Calculated properties

clean Ir(111), ordered monolayer of the phosphonic acid C7H9O3P (R-PO(OH)2 → RPO3H* + ½ H2, R = benzyl), packing density 5.24 molecules/nm², 2 per supercell
functional: optB88-vdW on rev-vdW-DF2 geometries
remark: not checked against measurements; noisy by about 0.05 eV
work function of the bare surface: 5.77 eV

bare Au(111), ordered monolayer of the alkyne C6H10 (R-C≡CH → RCC* + ½ H2, R = butyl), 3.92 molecules per nm², 2 per cell
functional: optB88-vdW on rev-vdW-DF2 geometries
remark: not checked against measurements; noisy by about 0.05 eV; without the herringbone reconstruction
work function of the bare surface: 5.51 eV

clean Ta(110), ordered monolayer of the carboxylic acid C8H8O2 (R-COOH → RCOO* + ½ H2, R = benzyl), packing density 4.35 molecules/nm², 2 per supercell
functional: BEEF-vdW on rev-vdW-DF2 geometries
remark: not checked against measurements
work function of the bare surface: 5.00 eV

clean Al(111), ordered monolayer of the carboxylic acid C13H10O2 (R-COOH → RCOO* + ½ H2, R = biphenyl-4-yl), packing density 4.15 molecules/nm², 2 per supercell
functional: BEEF-vdW on rev-vdW-DF2 geometries
remark: not checked against measurements
work function of the bare surface: 4.28 eV

bare RuAl(110), ordered monolayer of the carboxylic acid C9H18O2 (R-COOH → RCOO* + ½ H2, R = octyl), 5.32 molecules per nm², 2 per cell
functional: optB88-vdW on rev-vdW-DF2 geometries
remark: not checked against measurements; r2SCAN+rVV10's magnetism here may be an artefact; noisy by about 0.05 eV
work function of the bare surface: 4.91 eV

bare Pd(111), ordered monolayer of the amine C6H7N (R-NH2 → RNH2*, R = phenyl), 5.09 molecules per nm², 2 per cell
functional: optB88-vdW on rev-vdW-DF2 geometries
remark: not checked against measurements; r2SCAN+rVV10's magnetism here may be an artefact; noisy by about 0.05 eV
work function of the bare surface: 5.59 eV

adsorbate-free β-phase Mo2N(001), ordered monolayer of the phosphonic acid C18H39O3P (R-PO(OH)2 → RPO3H* + ½ H2, R = octadecyl), packing density 3.69 molecules/nm², 2 per supercell
functional: optB88-vdW on rev-vdW-DF2 geometries
remark: not checked against measurements; r2SCAN+rVV10's magnetism here may be an artefact; noisy by about 0.05 eV
work function of the bare surface: 4.15 eV

clean Ni(111), ordered monolayer of the thiol C18H38S (R-SH → RS* + ½ H2, R = octadecyl), packing density 5.5 molecules/nm², 2 per supercell
functional: optB88-vdW on rev-vdW-DF2 geometries
remark: not checked against measurements; noisy by about 0.05 eV
work function of the bare surface: 5.39 eV

clean Ag(111), ordered monolayer of the thiol C6HF5S (R-SH → RS* + ½ H2, R = pentafluorophenyl), packing density 2.78 molecules/nm², 1 per supercell
functional: rev-vdW-DF2
remark: not checked against measurements
work function of the bare surface: 4.77 eV

clean Cu(100), ordered monolayer of the phosphonic acid C11H23O3P (R-PO(OH)2 → RPO3H* + ½ H2, R = undec-10-enyl), packing density 3.94 molecules/nm², 1 per supercell
functional: optB88-vdW on rev-vdW-DF2 geometries
remark: not checked against measurements; noisy by about 0.05 eV
work function of the bare surface: 4.84 eV

bare Ti(0001), ordered monolayer of the thiol C10H5F17S (R-SH → RS* + ½ H2, R = 1H,1H,2H,2H-perfluorodecyl), 3.37 molecules per nm², 1 per cell
functional: BEEF-vdW on rev-vdW-DF2 geometries
remark: not checked against measurements; r2SCAN+rVV10's magnetism here may be an artefact
work function of the bare surface: 4.53 eV

clean Re(0001), ordered monolayer of the carboxylic acid C19H38O2 (R-COOH → RCOO* + ½ H2, R = octadecyl), packing density 5.08 molecules/nm², 1 per supercell
functional: optB88-vdW on rev-vdW-DF2 geometries
remark: not checked against measurements; noisy by about 0.05 eV
work function of the bare surface: 5.25 eV

clean Rh(111), ordered monolayer of the phosphonic acid C12H27O3P (R-PO(OH)2 → RPO3* + H2, R = dodecyl), packing density 4.6 molecules/nm², 2 per supercell
functional: optB88-vdW on rev-vdW-DF2 geometries
remark: not checked against measurements; noisy by about 0.05 eV
work function of the bare surface: 5.47 eV